{"compound": "clean Si(001)-2x1", "system": "reaction PH3(g) → PH2* + H* (dissociative adsorption) at the two atoms of one dimer (bare Ge and bare Ge), 2.36 nm² simulation cell", "method": "r2SCAN+rVV10", "remark": "this method missed its lab check on barriers", "transition state energy with respect to the isolated reactants [eV]": -0.24, "reverse activation barrier Ea(rev) [eV]": 1.42}